Simulation summary

gold gallium tin antimonide (Au$_4$GaSnSb$_2$) (No. 139), (100)-oriented surface, 14.0 Å film; HSE06; calculated electronic band gap 0.00 eV
YAgTiS4 (Imma); HSE06; calculated electronic band gap 0.81 eV
magnesium zinc sulfide (MgZn$_2$S$_3$) (No. 36), (100)-oriented surface, 5.8 Å film; GW (G₀W₀@PBE); calculated electronic band gap 5.26 eV
indium aluminum arsenide (In$_5$AlAs$_6$) (No. 157); mTASK; calculated electronic band gap 1.14 eV
Mg8Ag2In (Imm2), (010) surface, 14.2 Å film; PBEsol; calculated electronic band gap 0.00 eV
Ru$_2$CuAl$_3$ intermetallic (No. 51); r²SCAN; calculated electronic band gap 0.00 eV
Ti$_4$Nb$_4$Zn intermetallic (No. 139); r²SCAN; calculated electronic band gap 0.00 eV
Zr$_3$S$_5$Te (No. 146); CAM-B3LYP; calculated electronic band gap 3.97 eV
NiAgSe3, (010) film, about 12 Å thick (on the ordered crystal's own axes), with Te for the outermost Se; HSE06; calculated electronic band gap 0.00 eV
clinopyroxene LiFeSi$_2$O$_6$ (No. 15), (110)-oriented surface, 12.6 Å film; HSE06 (remark: not the ground state; doubtful: two programs disagree under PBEsol); calculated electronic band gap 3.67 eV
barium bismuth oxide (BaBi$_2$O$_6$) (No. 162), (11$\bar{2}$0)-oriented surface, 11.2 Å film; N12-SX; calculated electronic band gap 2.82 eV; vs experimental value: bulk BaBi2O6 (P-31m): optical gap 1.93 eV (diffuse reflectance)
lanthanum iron aluminum oxide (LaFe$_2$AlO$_6$) (No. 44); HSE06; calculated electronic band gap 2.31 eV
silver orthotellurate (No. 148); PBEsol (remark: doubtful: the gap is so narrow that the bands may be crossed or inverted); calculated electronic band gap 0.12 eV
WVO4 (Pbcn); HSE06 (remark: not the ground state); calculated electronic band gap 0.00 eV
ZrRuIn intermetallic, (010)-cut slab, about 12 Å thick ({001} on the underlying tetragonal axes); HSE12s; calculated electronic band gap 0.00 eV
Fe$_2$Ir$_4$Pt$_3$ intermetallic (No. 12); LDA (remark: not the ground state); calculated electronic band gap 0.00 eV
Zr$_5$In intermetallic (No. 65), (100)-oriented surface, 8.8 Å film; HSE12s; calculated electronic band gap 0.00 eV
Ti$_2$Rh$_3$Cu intermetallic, (10$\bar{1}$0)-cut slab, about 7 Å thick ({211} on the underlying cubic axes), with Au for the outermost Cu; HSEsol; calculated electronic band gap 0.00 eV
Cr$_3$CN (No. 63), (110)-oriented surface, 7.9 Å film; PBEsol; calculated electronic band gap 0.00 eV
Y4RuCu3 (P4/mmm), (110) surface, 9.6 Å film; r²SCAN; calculated electronic band gap 0.00 eV
RuRh4 (I4/m), (001) surface, 7.5 Å film; HSE06; calculated electronic band gap 0.00 eV
magnesium cadmium zinc selenide (MgCdZn$_2$Se$_4$) (No. 8), (010)-oriented surface, 4.1 Å film; HSE06; calculated electronic band gap 3.35 eV
MnCu$_3$Al$_6$ intermetallic (No. 156), (11$\bar{2}$0)-oriented surface, 8.2 Å film; HSE06; calculated electronic band gap 0.00 eV
Rh$_2$Pd$_7$ intermetallic (No. 162), (10$\bar{1}$0)-oriented surface, 4.1 Å film; HSE06; calculated electronic band gap 0.00 eV